Compound; Symmetry; System; Functional; Result
rhombohedral HgIn4P4S; No. 160; missing sulfur atom, in the growth that favours it most; r2SCAN+rVV10 with HSE06 band edges; "formation energy in the +2 charge state with the Fermi level at the valence band maximum 0.28 eV; formation energy in the +1 charge state with the Fermi level at the valence band maximum 1.03 eV; formation energy in the 0 charge state with the Fermi level at the valence band maximum 1.03 eV; formation energy in the -1 charge state with the Fermi level at the valence band maximum 2.63 eV; formation energy in the -2 charge state with the Fermi level at the valence band maximum 3.77 eV"
triclinic Cu2WO4; No. 2; substitutional zinc impurity at the copper site, site 2i at 0.22 0.7 0.4; r2SCAN with HSE06 band edges; "unpaired electron count at charge +1 0.00; unpaired electron count at charge 0 1; unpaired electron count at charge -1 0.00"